First-principles data

r2SCAN+rVV10 gives C₃₀H₃₂Cl₂Cu₂N₆O₂S₂ (space group C2/m) a minimum H–C interatomic distance of 1.08 angstrom, a minimum N–C interatomic distance of 1.35 angstrom, a nearest-neighbour C–C distance of 1.38 angstrom, a minimum O–S interatomic distance of 1.50 angstrom, a minimum N–Cu interatomic distance of 1.97 angstrom and a minimum Cu–Cl interatomic distance of 2.39 angstrom.

r2SCAN+U predicts that Rb2CuNiCl6 (space group I4/mmm) has a minimum Cu–Cl interatomic distance of 2.30 angstrom, a minimum Ni–Cl interatomic distance of 2.30 angstrom and a minimum Rb–Cl interatomic distance of 3.41 angstrom.

r2SCAN+U predicts that MnWO₄ (manganese tungstate) (space group I4̄m2) has a minimum W–O interatomic distance of 1.89 angstrom and a minimum Mn–O interatomic distance of 2.09 angstrom.

DFT-r2SCAN gives ZnAuLa₃ (space group Cmcm) a minimum La–Zn interatomic distance of 3.18 angstrom and a minimum La–Au interatomic distance of 3.21 angstrom.

r2SCAN+rVV10 gives Tm(OH)2Cl (space group Pnma) a minimum O–H interatomic distance of 0.97 angstrom, a minimum Tm–O interatomic distance of 2.27 angstrom and a minimum H–Cl interatomic distance of 2.44 angstrom.

r2SCAN+rVV10 predicts that Ba6AuN3 (space group P21/m) has a minimum Ba–N interatomic distance of 2.55 angstrom and a minimum Ba–Au interatomic distance of 3.35 angstrom.

r2SCAN+rVV10 gives HgRb₂HCl₅ (space group Cmc2₁) a minimum H–Cl interatomic distance of 1.39 angstrom, a minimum Hg–Cl interatomic distance of 2.39 angstrom and a minimum Rb–Cl interatomic distance of 3.21 angstrom.

DFT-r2SCAN predicts that Hf₄Ca₃SrO₁₂ (space group Pm) has a minimum Hf–O interatomic distance of 2.07 angstrom, a minimum Ca–O interatomic distance of 2.34 angstrom and a minimum Sr–O interatomic distance of 2.46 angstrom.

DFT-r2SCAN predicts that Pu₂PdK₃O₉ (space group P3̄m1) has a minimum Pu–O interatomic distance of 2.02 angstrom, a minimum Pd–O interatomic distance of 2.06 angstrom and a minimum K–O interatomic distance of 2.90 angstrom.

r2SCAN+rVV10 predicts that RbN₂H₆Br (space group C2/c) has a minimum N–H interatomic distance of 1.02 angstrom, a minimum H–Br interatomic distance of 2.59 angstrom and a minimum Rb–N interatomic distance of 3.05 angstrom.

r2SCAN+U predicts that CrLuF₆ (space group Fm3̄m) has a minimum Cr–F interatomic distance of 1.91 angstrom and a minimum Lu–F interatomic distance of 2.13 angstrom.

DFT-r2SCAN gives TaWIr6 (space group P-6m2) a nearest-neighbour Ir–Ir distance of 2.71 angstrom, a minimum W–Ir interatomic distance of 2.72 angstrom and a minimum Ta–Ir interatomic distance of 2.74 angstrom.

DFT-r2SCAN predicts that Hg₂K₃Cl₂F₅ (space group I4/mmm) has a minimum Hg–F interatomic distance of 2.23 angstrom, a minimum Hg–Cl interatomic distance of 2.50 angstrom and a minimum K–F interatomic distance of 2.94 angstrom.

r2SCAN+rVV10 gives Sc₂Te₃ (scandium(III) telluride) (space group Fdd2) a minimum Sc–Te interatomic distance of 2.89 angstrom.

r2SCAN+rVV10 gives C₂₄H₃₀Co₂N₄O₁₆ (space group P1̄) a minimum H–O interatomic distance of 0.98 angstrom, a minimum H–C interatomic distance of 1.08 angstrom, a minimum C–O interatomic distance of 1.24 angstrom, a minimum N–C interatomic distance of 1.34 angstrom, a nearest-neighbour C–C distance of 1.38 angstrom and a minimum Co–O interatomic distance of 2.05 angstrom.

r2SCAN+rVV10 gives Cs3PmTm2Te6 (space group C2/m) a minimum Tm–Te interatomic distance of 3.07 angstrom, a minimum Pm–Te interatomic distance of 3.15 angstrom and a minimum Cs–Te interatomic distance of 3.73 angstrom.

DFT-r2SCAN predicts that In₂Au₃Ag₄ (space group P1̄) has a minimum Au–In interatomic distance of 2.88 angstrom, a nearest-neighbour Ag–Ag distance of 2.90 angstrom and a minimum Ag–Au interatomic distance of 2.91 angstrom.

DFT-r2SCAN gives Ag₄TeO₅ (space group C2/c) a minimum Te–O interatomic distance of 1.90 angstrom and a minimum Ag–O interatomic distance of 2.17 angstrom.

DFT-r2SCAN gives Sc₆SiS₄ (space group Cmcm) a minimum Sc–S interatomic distance of 2.49 angstrom and a minimum Sc–Si interatomic distance of 2.69 angstrom.

DFT-r2SCAN gives ZnAuO2 (space group P-1) a minimum Au–O interatomic distance of 2.01 angstrom and a minimum Zn–O interatomic distance of 2.01 angstrom.

DFT-r2SCAN gives Ir₇Rh (space group Fm3̄m) a nearest-neighbour Ir–Ir distance of 2.71 angstrom and a minimum Rh–Ir interatomic distance of 2.71 angstrom.

DFT-r2SCAN predicts that Rh₄FeV₃ (space group Pmc2₁) has a minimum V–Fe interatomic distance of 2.40 angstrom, a nearest-neighbour V–V distance of 2.50 angstrom and a minimum V–Rh interatomic distance of 2.59 angstrom.

DFT-r2SCAN predicts that BaLaZnRuO6 (space group I-4) has a minimum Ru–O interatomic distance of 1.96 angstrom, a minimum Zn–O interatomic distance of 2.08 angstrom, a minimum La–O interatomic distance of 2.49 angstrom and a minimum Ba–O interatomic distance of 2.71 angstrom.

r2SCAN+rVV10 predicts that ScY₃Ca₄Te₈ (space group R3̄m) has a minimum Sc–Te interatomic distance of 3.02 angstrom, a minimum Y–Te interatomic distance of 3.08 angstrom and a minimum Ca–Te interatomic distance of 3.11 angstrom.

r2SCAN+U predicts that TlPuTeO6 (space group Ima2) has a minimum Te–O interatomic distance of 1.90 angstrom, a minimum Pu–O interatomic distance of 2.07 angstrom and a minimum Tl–O interatomic distance of 2.76 angstrom.

r2SCAN+rVV10 predicts that Ca₃SrSe₄ (space group Cmmm) has a minimum Ca–Se interatomic distance of 2.94 angstrom and a minimum Sr–Se interatomic distance of 3.05 angstrom.

r2SCAN+U predicts that Li2UF5 (space group Pmmn) has a minimum Li–F interatomic distance of 1.86 angstrom and a minimum U–F interatomic distance of 2.40 angstrom.

DFT-r2SCAN gives Sn₆Au₃Sr₂ (space group P6̄2m) a minimum Au–Sn interatomic distance of 2.69 angstrom and a minimum Sr–Sn interatomic distance of 3.48 angstrom.

DFT-r2SCAN predicts that AuPd₂Ca₃ (space group Cmmm) has a minimum Ca–Pd interatomic distance of 3.02 angstrom and a minimum Ca–Au interatomic distance of 3.07 angstrom.

DFT-r2SCAN gives MnPd7Bi2As2 (space group I4/mmm) a minimum Pd–As interatomic distance of 2.44 angstrom, a minimum Mn–Pd interatomic distance of 2.79 angstrom, a nearest-neighbour Pd–Pd distance of 2.79 angstrom and a minimum Pd–Bi interatomic distance of 2.82 angstrom.

r2SCAN+rVV10 gives Bi₂Ca₆AsP (space group P2₁/c) a minimum Ca–P interatomic distance of 2.79 angstrom, a minimum Ca–As interatomic distance of 2.84 angstrom and a minimum Ca–Bi interatomic distance of 3.20 angstrom.

DFT-r2SCAN gives PuHgRb₂O₆ (space group C2/m) a minimum Pu–O interatomic distance of 1.87 angstrom, a minimum Hg–O interatomic distance of 1.98 angstrom and a minimum Rb–O interatomic distance of 3.05 angstrom.